Computed values

amorphous InGaZnO4, O atom (bonded to 1 In and 3 Zn at 2.00 to 2.23 Å), defect-free, quenched sample 6 / r2SCAN meta-GGA (remark: such values missed their lab check; a learned potential made the glass) / C_Q (e²qQ/h) of ¹⁷O 2.99 MHz / electric field gradient asymmetry parameter 0.07